Tl2Pd2US4 (space group C2/m); r²SCAN; calculated band gap E_g: 0.00 eV
La4RhIrSe2 (space group P2/m); r²SCAN+rVV10; spectral reflectance R(λ) at 450 nm: 42 %; spectral reflectance R(λ) at 550 nm: 37 %; spectral reflectance R(λ) at 633 nm: 34 %; spectral reflectance R(λ) at 650 nm: 33 %
LaMg5Ni (space group Cmcm); r²SCAN; absorption cross section per unit volume of a small sphere in water from 400 to 700 nm: 16 μm²/μm³; absorption cross section per unit volume of a small sphere in water from 700 to 1350 nm: 3.7 μm²/μm³
CeCu2Al3 (space group P6/mmm); r²SCAN; average volume of cerium atoms by Bader partitioning: 21.2 Å3; average volume of copper atoms by Bader partitioning: 20.0 Å3; average volume of aluminum atoms by Bader partitioning: 13.9 Å3
C10H10F6O (space group P-1); r²SCAN+rVV10; average volume of carbon atoms by Bader partitioning: 7.1 Å3; average volume of hydrogen atoms by Bader partitioning: 6.1 Å3; average volume of oxygen atoms by Bader partitioning: 17.6 Å3; average volume of fluorine atoms by Bader partitioning: 14.4 Å3
Ti4AlBi2 (space group I4/mcm); r²SCAN; average volume of titanium atoms by Bader partitioning: 13.5 Å3; average volume of aluminum atoms by Bader partitioning: 20.1 Å3; average volume of bismuth atoms by Bader partitioning: 34.4 Å3
MgO (space group Ibam); r²SCAN with spin–orbit coupling; magnitude of the valence-band spin splitting: 0.00 meV; k-linear spin-splitting coefficient of the valence band: 0.00 eV Å; spin splitting Δ_CB: 0.00 meV; conduction band spin splitting parameter α_c: 0.00 eV Å
MgMnCl6 (space group C2); r²SCAN+U+rVV10 shifted to the HSE06 gap; long-wavelength refractive index: 2.11; clamped-ion dielectric permittivity ε(∞): 4.44; n at 589 nm: 2.44; optical anisotropy Δn in the long-wavelength limit: 0.054; birefringence value (Δn) at λ = 589 nm: 0.121; lowest photon energy with direct absorption coefficient α_dir ≥ 1 μm⁻¹: 2.32 eV